compound & space group & system & functional & remark & result \\
\hline
Ti2Nb4N3 & Cm, #8 & W on the Nb site (site 3 of 3), 1/12 substitution & r2SCAN & - & average DOS within approximately ±0.4 eV of the Fermi level 0.371 states/eV per atom \\
AlB2 & P6/mmm & Mo substituting for Al, 1 in 24 & LDA & doubtful & average DOS within approximately ±0.4 eV of the Fermi level 0.127 states/eV per atom \\
FeCoNi4S8 & I-4m2 & neutral S-on-Ni antisite, 28-atom cell & PBEsol & - & average DOS within approximately ±0.4 eV of the Fermi level 0.550 states/eV per atom \\
Zr2VCN2 & P3m1, #156 & - & rev-vdW-DF2 & - & average DOS within approximately ±0.4 eV of the Fermi level 0.428 states/eV per atom \\
MoIr2Co & Amm2 & - & LDA & - & average DOS within approximately ±0.4 eV of the Fermi level 0.826 states/eV per atom; spin polarisation near the Fermi level 1.79 %; maximum local spin moment 0.382 μ_B \\
Co2AuS4 & I4_1/amd, #141 & neutral Au vacancy, 28-atom host supercell & r2SCAN & - & average DOS within approximately ±0.4 eV of the Fermi level 0.510 states/eV per atom \\
Mg4Pt3 & R-3m, #166 & Au on the Pt site (14-fold site), 1/12 substitution & MS0 & - & average DOS within approximately ±0.4 eV of the Fermi level 0.321 states/eV per atom \\
TiAuIn2 & P4/mmm & neutral In-on-Au antisite, 32-atom cell & LDA & - & average DOS within approximately ±0.4 eV of the Fermi level 0.522 states/eV per atom \\
Nb3Rh & Pm-3n & Li substituting for Rh, 1 in 8 & rev-vdW-DF2 & - & average DOS within approximately ±0.4 eV of the Fermi level 0.938 states/eV per atom \\
MnCo4In & F-43m, #216 & - & PBEsol & - & average DOS within approximately ±0.4 eV of the Fermi level 1.177 states/eV per atom; spin polarisation near the Fermi level -49.67 %; maximum local spin moment 3.330 μ_B \\
Mn2Al5 & R-3m, #166 & - & r2SCAN & - & average DOS within approximately ±0.4 eV of the Fermi level 0.375 states/eV per atom \\
VCo2Ga3 & P4/mmm, #123 & Hg on the Ga site (13-fold site), 1/12 substitution & r2SCAN & - & average DOS within approximately ±0.4 eV of the Fermi level 0.587 states/eV per atom \\
BaSr2Zn & C2/m, #12 & - & vdW-DF2 & - & average DOS within approximately ±0.4 eV of the Fermi level 1.063 states/eV per atom \\
HfIr6Ga5 & Immm & neutral H interstitial, 24-atom cell & HISS & - & average DOS within approximately ±0.4 eV of the Fermi level 0.185 states/eV per atom \\
Sc4AgCu2Zn & R-3m, #166 & - & HISS & - & average DOS within approximately ±0.4 eV of the Fermi level 0.536 states/eV per atom \\
Ti3Cr2Si3 & P6_3/mcm, #193 & neutral Si vacancy, 32-atom host supercell & WC & doubtful: the average over energy may be far from the value at the Fermi level itself, and can even change the other way & average DOS within approximately ±0.4 eV of the Fermi level 0.776 states/eV per atom \\
ordered Ba1.5Sr0.5Si3 & Amm2, #38 & - & PBEsol & - & average DOS within approximately ±0.4 eV of the Fermi level 0.479 states/eV per atom \\
V15W & Cmmm, #65 & neutral vanadium vacancy (site 4 of 7), 32-atom host supercell & r²SCAN+SOC & - & average DOS within approximately ±0.4 eV of the Fermi level 1.434 states/eV per atom \\
BaRh6Ge4 & P-6m2, #187 & neutral Rh vacancy (5-fold site), 33-atom host supercell & HSE06 & - & average DOS within approximately ±0.4 eV of the Fermi level 0.282 states/eV per atom \\
La2Pt3NiIn2 & P3m1, #156 & - & HSE12s & - & average DOS within approximately ±0.4 eV of the Fermi level 0.431 states/eV per atom \\
NbIr & P4/mmm & Ca substituting for Nb, 1 in 16 & rMS-RPBEl & - & average DOS within approximately ±0.4 eV of the Fermi level 0.827 states/eV per atom \\
ordered Ta0.5Nb0.5NiAl2 & Cm, #8 & Zr on the Ta site, 1/4 substitution & HSE06 & - & average DOS within approximately ±0.4 eV of the Fermi level 0.411 states/eV per atom \\
Sr2Mg2SiGe & P4mm & Zn substituting for Mg, 1 in 8 & HISS & - & average DOS within approximately ±0.4 eV of the Fermi level 0.054 states/eV per atom \\
PdAu3 & Pmm2, #25 & neutral Au vacancy (site 1 of 3), 32-atom host supercell & optPBE-vdW & - & average DOS within approximately ±0.4 eV of the Fermi level 0.392 states/eV per atom \\
ordered BaAg2Sn0.5Ge1.5 & P-4m2, #115 & - & r²SCAN+SOC & - & average DOS within approximately ±0.4 eV of the Fermi level 0.468 states/eV per atom \\
Ta2Co & I4/mcm & Pb substituting for Co, 1 in 8 & MS-B86bl & - & average DOS within approximately ±0.4 eV of the Fermi level 0.905 states/eV per atom \\
Au5Ga2SnPb & Cm, #8 & - & r2SCAN & - & average DOS within approximately ±0.4 eV of the Fermi level 0.331 states/eV per atom; Au5Ga2Sn2–Au5Ga2Pb2 mixing energy (P-1 endmembers as reference) 2.493 meV atom⁻¹ \\
ZrPtPd2 & P4/mmm, #123 & Hf on the Zr site, 1/8 substitution & PBEsol & doubtful: the average over energy may be far from the value at the Fermi level itself, and can even change the other way & average DOS within approximately ±0.4 eV of the Fermi level 0.465 states/eV per atom \\
Ni3AgCu2Sn2 & P-4m2, #115 & Pt on the Ag site, 1/4 substitution & HSE06 & doubtful: it relaxed to a cell whose proportions differ from the given one's by over 8% & average DOS within approximately ±0.4 eV of the Fermi level 0.349 states/eV per atom \\
TiNiSi-type LaPdSn & - & Zr on the La site, 1/8 substitution & r2SCAN & - & average DOS within approximately ±0.4 eV of the Fermi level 0.610 states/eV per atom \\
SrCuP & P6_3/mmc, #194 & As on the P site, 1/8 substitution & r2SCAN & - & average DOS within approximately ±0.4 eV of the Fermi level 0.117 states/eV per atom \\
BaSr2Cu & R3m, #160 & Na on the Sr site (site 1 of 2), 1/14 substitution & r2SCAN & - & average DOS within approximately ±0.4 eV of the Fermi level 0.972 states/eV per atom \\